DFT results

rVV10 run on AlB5N6 in No. 8, neutral vacancy on the B sublattice (VB) (site 5 of 5), 36-atom supercell (remark: doubtful: the moment doesn't fit the electron count, so bands are partly filled on this k-mesh) finished: total spin magnetic moment of the cell = 1.667 μB, largest single-site spin moment (m_max) = 0.314 μB
DFT-LDA run on ordered Mg0.5Cd0.5Se in No. 156, P dopant on a Se site (PSe) (next to 1 Cd and 3 Mg), 25% P substitution (remark: doubtful) finished: total spin magnetic moment of the cell = 0.001 μB, largest single-site spin moment (m_max) = 0.000 μB
GGA-PBE run on SnGe3Si2N8 in Pm, Al substituting for Ge (site 2 of 3), 1 in 6 (remark: doubtful: the moment doesn't fit the electron count, so bands are partly filled on this k-mesh) finished: total spin magnetic moment of the cell = 0.510 μB, largest single-site spin moment (m_max) = 0.121 μB
r²SCAN run on ordered In0.2Al0.8Sb in No. 1, neutral vacancy on the Al sublattice (VAl) (site 4 of 4), 30-atom supercell (remark: doubtful) finished: total spin magnetic moment of the cell = 0.257 μB, largest single-site spin moment (m_max) = 0.025 μB
GGA-PBE run on ordered BeZn0.5Cd0.5O2 in No. 6, neutral vacancy on the Be sublattice (VBe) (site 1 of 2), 32-atom supercell finished: total spin magnetic moment of the cell = 2 μB, largest single-site spin moment (m_max) = 0.527 μB
r²SCAN+D3(BJ) run on SbPO4 in No. 11, Sn dopant on a P site (SnP), 1 in every 4 substituted finished: total spin magnetic moment of the cell = 1 μB, largest single-site spin moment (m_max) = 0.241 μB
vdW-DF-C09 run on AlP in I-4m2, Pb substituting for Al, under -2% of biaxial strain in the (001) plane, 1 in 16 (remark: doubtful: the moment doesn't fit the electron count, so bands are partly filled on this k-mesh) finished: total spin magnetic moment of the cell = 0.778 μB, largest single-site spin moment (m_max) = 0.102 μB
GGA-PBE run on ordered In0.75Ga0.25N in No. 156, neutral vacancy on the Ga sublattice (VGa), 32-atom supercell finished: total spin magnetic moment of the cell = 2.997 μB, largest single-site spin moment (m_max) = 0.494 μB
DFT-LDA run on ordered AlSb0.5As0.5 in No. 115, Te dopant on an As site (TeAs), 1 in every 8 substituted (remark: doubtful) finished: total spin magnetic moment of the cell = 0.000 μB, largest single-site spin moment (m_max) = 0.000 μB
TASK run on ordered W0.25Mo0.75Se0.25Te1.75 in No. 156, Sb dopant on a Te site (SbTe) (site 4 of 7), 14.3% Sb substitution (remark: doubtful: the moment doesn't fit the electron count, so bands are partly filled on this k-mesh) finished: total spin magnetic moment of the cell = 0.577 μB, largest single-site spin moment (m_max) = 0.412 μB
GGA-PBEsol run on ilmenite-type SnMgO3, neutral Mg on the Sn site (MgSn), 40-atom supercell finished: total spin magnetic moment of the cell = 1.999 μB, largest single-site spin moment (m_max) = 0.194 μB
PBE+D3(BJ) run on ordered CdS0.5Se0.5 in No. 160, Sb dopant on a Se site (SbSe), 14.3% Sb substitution (remark: doubtful: the moment doesn't fit the electron count, so bands are partly filled on this k-mesh) finished: total spin magnetic moment of the cell = 0.866 μB, largest single-site spin moment (m_max) = 0.381 μB